{"formula": "fluorite-type CoSi2", "sg": "Fm-3m", "case": "Ta on Co's site", "xc": "DFT-PBEsol", "remark": "not checked against measurements", "relaxation volume [Å3]": 12.5, "biaxial strain coefficient of the defect formation energy ((001) plane, tensile positive), lowest value over all orientations [meV/%]": -375, "maximum dE_f/dε over defect orientations for biaxial tensile strain in the (001) plane [meV/%]": 10, "strain derivative of the defect formation energy for uniaxial stress along [100] (tensile strain positive), minimum over defect orientations [meV/%]": -117, "highest slope of formation energy vs. tensile strain among defect orientations, uniaxial stress along [100] [meV/%]": 123}
{"formula": "wurtzite AlN", "sg": "P63mc", "case": "Ge on Al's site next to O on N's site, in its lowest form at each charge", "xc": "DD-r2SCAN", "remark": "not checked against measurements", "V_rel (q = 0) [Å3]": 5.4, "formation energy sensitivity to equibiaxial tensile strain in the (001) plane for the defect with charge 0, ∂E_form/∂ε [meV/%]": -124, "strain sensitivity of the defect formation energy under [100] uniaxial tensile stress, signed minimum over orientations (q = 0) [meV/%]": -76, "strain sensitivity of the defect formation energy under [100] uniaxial tensile stress, signed maximum over orientations (q = 0) [meV/%]": 20}
{"formula": "α-quartz SiO2", "case": "C_O-F_i, most stable configuration of each charge state", "xc": "DFT-r2SCAN", "remark": "not checked against measurements", "relaxation volume for q = -1, E_F at the VBM [Å3]": 19.8, "V_rel (q = -1, E_F = CBM) [Å3]": 4.9, "change in formation energy per unit tensile biaxial strain in the (001) plane for charge state -1 with the Fermi level at the valence band maximum [meV/%]": -109, "dE_f/dε for uniaxial stress ∥ [100] (ε > 0 in tension, q = -1, E_F = E_VBM, min. over orientations) [meV/%]": -63, "max. dE_f/dε over orientations (uniaxial stress ∥ [100], tensile ε > 0, q = -1, E_F = E_VBM) [meV/%]": -24}
{"formula": "o-HfO2", "sg": "#29", "case": "N_O-Ti_Hf, most stable configuration of each charge state", "xc": "DFT-HSE06", "remark": "not checked against measurements", "relaxation volume for q = +1, E_F at the VBM [Å3]": -1.1, "V_rel (q = +1, E_F = CBM) [Å3]": 0.3, "change in formation energy per unit tensile biaxial strain in the (001) plane for charge state +1 with the Fermi level at the valence band maximum [meV/%]": 62, "first derivative of the defect formation energy with respect to tensile strain, [100] uniaxial stress, q = +1, Fermi level pinned at the top of the valence band [meV/%]": 44}
{"formula": "Ag", "sg": "#225", "case": "Cd_Ag center", "xc": "DFT-PBEsol", "remark": "this method missed its lab check", "relaxation volume [Å3]": 2.7, "strain derivative of the formation energy under tensile biaxial strain in the (111) plane [meV/%]": -22, "∂E_form/∂ε for [100] uniaxial loading with free lateral relaxation, tensile strain positive [meV/%]": -3}
{"formula": "diamond cubic Si", "sg": "#227", "case": "C_i-O_i, most stable configuration of each charge state", "xc": "DD-r2SCAN", "V_rel (q = 0) [Å3]": 15.2, "lower bound over defect orientations of the formation energy change per unit tensile biaxial strain in the (001) plane, defect charge 0 [meV/%]": -219, "largest (most positive or least negative) strain derivative of the formation energy among defect orientations, (001) biaxial tension, q = 0 [meV/%]": 81, "strain sensitivity of the defect formation energy under [110] uniaxial tensile stress, signed minimum over orientations (q = 0) [meV/%]": -163, "strain sensitivity of the defect formation energy under [110] uniaxial tensile stress, signed maximum over orientations (q = 0) [meV/%]": 64}
{"formula": "C54-TiSi2", "case": "Cd_Ti center", "xc": "DFT-r2SCAN", "remark": "not checked against measurements", "relaxation volume [Å3]": 9.0, "strain derivative of the formation energy under tensile biaxial strain in the (001) plane [meV/%]": -113, "∂E_form/∂ε for [100] uniaxial loading with free lateral relaxation, tensile strain positive [meV/%]": -18}
{"formula": "diamond-cubic Ge", "sg": "#227", "case": "Cu_Ge center, most stable configuration of each charge state", "xc": "DD-r2SCAN", "remark": "the spin is unsure", "relaxation volume for q = -1, E_F at the VBM [Å3]": -4.3, "V_rel (q = -1, E_F = CBM) [Å3]": -12.1, "min. slope of formation energy vs. (001) biaxial tensile strain across orientational variants of the defect, q = -1, E_F = VBM [meV/%]": -96, "upper bound over defect orientations of the formation energy change per unit tensile biaxial strain in the (001) plane, charge -1, Fermi level at VBM [meV/%]": 87, "dE_f/dε for uniaxial stress ∥ [110] (ε > 0 in tension, q = -1, E_F = E_VBM, min. over orientations) [meV/%]": -47, "max. dE_f/dε over orientations (uniaxial stress ∥ [110], tensile ε > 0, q = -1, E_F = E_VBM) [meV/%]": 43}
{"formula": "4H-SiC", "case": "Zn_Si center, most stable configuration of each charge state", "xc": "DD-r2SCAN", "remark": "not checked against measurements", "relaxation volume for q = -1, E_F at the VBM [Å3]": 5.4, "V_rel (q = -1, E_F = CBM) [Å3]": 4.9, "change in formation energy per unit tensile biaxial strain in the (001) plane for charge state -1 with the Fermi level at the valence band maximum [meV/%]": -86, "dE_f/dε for uniaxial stress ∥ [100] (ε > 0 in tension, q = -1, E_F = E_VBM, min. over orientations) [meV/%]": -71, "max. dE_f/dε over orientations (uniaxial stress ∥ [100], tensile ε > 0, q = -1, E_F = E_VBM) [meV/%]": -16}
{"formula": "alpha-GaN", "case": "Y_Ga center, most stable configuration of each charge state", "xc": "DFT-r2SCAN", "remark": "not checked against measurements", "V_rel (q = 0) [Å3]": 11.4, "formation energy sensitivity to equibiaxial tensile strain in the (001) plane for the defect with charge 0, ∂E_form/∂ε [meV/%]": -253, "formation energy change per unit tensile strain under [100] uniaxial stress, defect charge 0 [meV/%]": -85}
{"formula": "InGaZnO4", "sg": "P2/m", "case": "interstitial O next to interstitial O, with its cations ordered, in its lowest form at each charge", "xc": "DD-r2SCAN", "remark": "the pair may not be bound; not checked against measurements", "relaxation volume for q = +2, E_F at the VBM [Å3]": 24.5, "V_rel (q = +2, E_F = CBM) [Å3]": 31.9, "change in formation energy per unit tensile biaxial strain in the (001) plane for charge state +2 with the Fermi level at the valence band maximum [meV/%]": -161, "first derivative of the defect formation energy with respect to tensile strain, [100] uniaxial stress, q = +2, Fermi level pinned at the top of the valence band [meV/%]": -22}
{"formula": "Ni3Al", "sg": "#221", "case": "migration of the H interstitial, at the highest-energy saddle point for 3D diffusion, H coordinated by 2 Ni and 1 Al", "xc": "DFT-r2SCAN", "remark": "run without spin, though r2SCAN would give the crystal moments; rough, from a coarse k-mesh", "relaxation volume [Å3]": 3.6}